Calculated properties

According to DFT (PBEsol), InBAl<sub>2</sub>Sb<sub>4</sub> (space group Pmm2) has a density of electronic states g(E) within roughly 0.4 eV on either side of the Fermi level of 0.060 states/eV per atom.

At the r2SCAN+SOC level, the V<sub>Rh</sub><sup>×</sup> defect in LiRh<sub>2</sub>Si<sub>2</sub> (space group P4/mbm) (calculated in a cell of 30 atoms) shows a density of electronic states g(E) within roughly 0.4 eV on either side of the Fermi level of 0.254 states/eV per atom.

At the rev-vdW-DF2 level, the Hf<sub>Zr</sub> defect in ZrCl<sub>3</sub> (space group P6<sub>3</sub>/mcm) (biaxial ε<sub>∥</sub> = +1.6% on (0001), 25% Hf) (remark: doubtful) shows a density of electronic states g(E) within roughly 0.4 eV on either side of the Fermi level of 0.695 states/eV per atom.

At the WC level, InGaAsSb (space group P3m1) (under +0.5% of biaxial strain in the (0001) plane (on the ordered crystal's own axes)) shows a density of electronic states g(E) within roughly 0.4 eV on either side of the Fermi level of 0.146 states/eV per atom.